DFT results

PET-OMat-S+D3(BJ) (machine-learned potential) predicts that HfZrTi2Se8 (C222, #21) (-0.75% biaxial strain in the (010) plane) has an energy relative to the unstrained structure of 1.698 meV/atom and an average in-plane normal stress (+ tensile, − compressive) of -1.589 GPa. Buckingham (force field) predicts that titanium(IV) oxide(B) (C2/m, #12) (+1.5% uniaxial strain along [010], other dimensions held) has an energy relative to the unstrained structure of 2.829 meV/atom and a uniaxial stress σ (positive in tension) of 4.934 GPa. PET-OMat-S (machine-learned potential) predicts that beta1-NiZn (P4/mmm) (+3% uniaxial strain along [100], other dimensions held) has an energy relative to the unstrained structure of 6.836 meV/atom and a uniaxial stress σ (positive in tension) of 5.806 GPa. CHGNet 0.3.0+D3(BJ) (machine-learned potential) predicts that a 2D sheet of NbReS4 (+0.8% biaxial strain in its plane) has an energy relative to the unstrained structure of 1.175 meV/atom and a mean normal membrane stress (tension positive) of 0.881 N/m. DFT-PBEsol gives InGaPAs (P-4m2, #115) (-3.6% biaxial strain in the (110) plane) an energy relative to the unstrained structure of 21.57 meV/atom and an average in-plane normal stress (+ tensile, − compressive) of -4.109 GPa. PBE+D3(BJ) predicts that indium(II) sulfide (InS) (P-6m2, #187) (+3% biaxial strain in the (0001) plane) has an energy relative to the unstrained structure of 11.48 meV/atom and an average in-plane normal stress (+ tensile, − compressive) of 2.449 GPa. RPBE predicts that rubidium aluminate (RbAlO2) (Fd-3m, #227) (+2.4% biaxial strain in the (001) plane) has an energy relative to the unstrained structure of 5.190 meV/atom and an average in-plane normal stress (+ tensile, − compressive) of 2.018 GPa. DFT-PBEsol gives defect chalcopyrite cadmium gallium telluride (+0.75% uniaxial strain along [001]) an energy relative to the unstrained structure of 0.150 meV/atom and a uniaxial stress σ (positive in tension) of 0.216 GPa. DFT-PBEsol gives Sc2TaVO8 (I-4, #82) (+3% biaxial strain in the (001) plane) an energy relative to the unstrained structure of 21.38 meV/atom and an average in-plane normal stress (+ tensile, − compressive) of 9.944 GPa. DFT-PBEsol gives Sn5Ge3Si4 (P3m1) (-4.5% uniaxial strain along [1-100]) (remark: doubtful) an energy relative to the unstrained structure of 12.76 meV/atom. DFT-PBE predicts that Cd4SSe2Te (Pm) (-0.75% uniaxial strain along [010]) has an energy relative to the unstrained structure of 0.285 meV/atom and a uniaxial stress σ (positive in tension) of -0.310 GPa. rev-vdW-DF2 gives a 2D sheet of WMo2S6 (+2.4% biaxial strain in its plane) an energy relative to the unstrained structure of 17.83 meV/atom and a mean normal membrane stress (tension positive) of 3.908 N/m. PBE+D4 predicts that Tl8C4Te2SeS (R3m, #160) (+2% biaxial strain in the (11-20) plane) (remark: doubtful: it includes the strain energy of another functional's geometry) has an energy relative to the unstrained structure of -0.838 meV/atom. DFT-PBE gives Sc5GaN6 (C2/m, #12) (+4.5% shear strain between [001] and [010]) an energy relative to the unstrained structure of 7.787 meV/atom and a σ_shear of 4.942 GPa. DFT (LDA) predicts that RuNbO4 (Cmmm, #65) (+3.6% uniaxial strain along [100]) has an energy relative to the unstrained structure of 11.92 meV/atom and a uniaxial stress σ (positive in tension) of 4.751 GPa. MACE-MPA-0 (machine-learned potential) predicts that Hf2ZrVO8 (Cmmm, #65) (-3.6% biaxial strain in the (001) plane) has an energy relative to the unstrained structure of 29.92 meV/atom and an average in-plane normal stress (+ tensile, − compressive) of -11.28 GPa. PET-MAD-S 1.6 (machine-learned potential) predicts that HgSnN2 (R3m, #160) (+2.4% uniaxial strain along [11-20]) has an energy relative to the unstrained structure of 2.280 meV/atom and a uniaxial stress σ (positive in tension) of 1.760 GPa. DFT-PBEsol predicts that Tl3Br2I (P-6m2, #187) (+1% uniaxial strain along [0001], other dimensions held) has an energy relative to the unstrained structure of 0.129 meV/atom and a uniaxial stress σ (positive in tension) of 0.362 GPa. EAM (force field) predicts that Ni6CuAl (P4/mmm, #123) (+3.6% shear strain between [001] and [110]) has an energy relative to the unstrained structure of 4.198 meV/atom and a σ_shear of 3.218 GPa. DFT (r2SCAN) gives ScAl3C3 (P6_3/mmc, #194) (+1% uniaxial strain along [0001], other dimensions held) an energy relative to the unstrained structure of 1.113 meV/atom and a uniaxial stress σ (positive in tension) of 3.216 GPa. PET-OMat-S (machine-learned potential) gives a 2D sheet of BiGe2SbS5 (+2.25% biaxial strain in its plane) an energy relative to the unstrained structure of 6.784 meV/atom and a mean normal membrane stress (tension positive) of 3.112 N/m. PET-OMat-S+D3(BJ) (machine-learned potential) predicts that Cd3ZnSe2Te2 (Cm, #8) (-1% uniaxial strain along [001]) has an energy relative to the unstrained structure of 0.407 meV/atom and a uniaxial stress σ (positive in tension) of -0.425 GPa. DFT (r2SCAN) predicts that Cd4Hg2SeS5 (P3m1, #156) (+4.5% biaxial strain in the (11-20) plane, other dimensions held) has an energy relative to the unstrained structure of 39.13 meV/atom and an average in-plane normal stress (+ tensile, − compressive) of 4.843 GPa. DFT-PBEsol predicts that calcium orthosilicate (Ca2SiO4) (P2_1/c, #14) (-1.5% uniaxial strain along [100]) has an energy relative to the unstrained structure of 1.167 meV/atom and a uniaxial stress σ (positive in tension) of -1.700 GPa. Tersoff (force field) predicts that ordered Ge0.3Si0.7 (R3m, #160) (-1% biaxial strain in the (0001) plane) has an energy relative to the unstrained structure of 2.676 meV/atom and an average in-plane normal stress (+ tensile, − compressive) of -2.101 GPa. SevenNet-0 (machine-learned potential) predicts that ordered SnS0.5Se0.5 (P4/mmm, #123) (-0.8% uniaxial strain along [100]) has an energy relative to the unstrained structure of 0.194 meV/atom and a uniaxial stress σ (positive in tension) of -0.290 GPa. MACE-MPA-0 (machine-learned potential) gives Ga (Cmce) (+2.4% uniaxial strain along [010]) an energy relative to the unstrained structure of 1.740 meV/atom and a uniaxial stress σ (positive in tension) of 1.193 GPa. rev-vdW-DF2 predicts that WMo3Se8 (P-6m2) (+1% uniaxial strain along [1-100], other dimensions held) has an energy relative to the unstrained structure of 1.131 meV/atom and a uniaxial stress σ (positive in tension) of 1.702 GPa. AM05 predicts that rock-salt barium monosulfide (+1% uniaxial strain along [110]) has an energy relative to the unstrained structure of 0.583 meV/atom and a uniaxial stress σ (positive in tension) of 0.577 GPa. DFT-PBE gives Al2PAs (R3m) (+2% biaxial strain in the (0001) plane) an energy relative to the unstrained structure of 8.882 meV/atom and an average in-plane normal stress (+ tensile, − compressive) of 3.127 GPa. DFT-PBE gives β-Sn (I41/amd) (+2% biaxial strain in the (001) plane, other dimensions held) (remark: doubtful) an energy relative to the unstrained structure of 7.895 meV/atom. PET-OMat-S (machine-learned potential) gives NaAg4Sb2 (R-3m, #166) (+3% uniaxial strain along [1-100], other dimensions held) an energy relative to the unstrained structure of 5.334 meV/atom and a uniaxial stress σ (positive in tension) of 2.347 GPa.